DFT results

We ran r²SCAN on HSE06 geometries on the F_{O}–F_{O} complex in α-quartz silicon dioxide (charge -1, spin 1/2, about C1 symmetry, nucleus: O with 2 Si at 1.60 to 1.61 Å, 3.31 Å from the atom with the most spin) (remark: this charge is never the stable one) and found that its ¹⁷O C_Q is -5.50 MHz and its ∫(ρ↑ − ρ↓) dV over the atom's Voronoi cell is 0.040 electrons.
We ran HSE06 on r²SCAN geometries on an O atom (of a hydroxyl; neighbours Zn at 2.02 Å (which has 5 O), Zn at 2.08 Å (4 O), In at 2.39 Å (6 O); H at 0.979 Å; 0.98 Å from the defect) at interstitial H (charge +1; as a hydroxyl; nearest metals Zn at 2.4 Å, Zn at 2.5 Å, Zn at 2.5 Å, In at 2.7 Å and Ga at 2.9 Å) in amorphous InGaZnO4 (remark: such values missed their lab check; a learned potential made the glass) and found that its electric quadrupole coupling constant C_Q of the O-17 nucleus is -5.21 MHz and its electric-field-gradient (EFG) asymmetry η is 0.19.